First-principles data

Ta2NbVS10 (Pm) | HSE06+D3 | computed bandgap 1.55 eV
V₇Rh (Im-3m), Ir dopant on a Rh site, 1 in 4 | r2SCAN+rVV10+SOC | ΔE_sub -0.83 eV
Cu₂BiO₄ (I4₁/a) | SevenNet-0 (machine-learned potential) | Hill shear modulus 39.11 GPa | Hill-averaged Young's modulus 106.8 GPa | elastic modulus C11 167.7 GPa | elastic modulus C12 97.06 GPa | elastic modulus C13 103.1 GPa | elastic modulus C33 282.5 GPa
InGaSSe2 (R3m), sheet, 1 layer | PBEsol+D3(BJ) | computed minimum vertical band gap 0.503 eV
Mg₄ZnSn₃ (P4/mmm), (1 1 0) surface plane, 6.8 Å film | DFT-r2SCAN | computed bandgap 0.00 eV
Pb₂SnSe₂Te (P-3m1), Bi dopant on a Te site, 1 in 4 | rev-vdW-DF2 (remark: doubtful: it includes the strain energy of another functional's geometry) | ΔE_sub 1.54 eV
TaMoS₃Te (P2/m), In dopant on a Mo site, 1 in 4 | vdW-DF | density of electronic states g(E) within roughly 0.4 eV on either side of the Fermi level 0.473 states/eV per atom
Nb₂W (I4/mmm), (0 0 1) surface plane, 14.6 Å film | PET-OMat-S (machine-learned potential) | surface formation energy 2.28 J/m2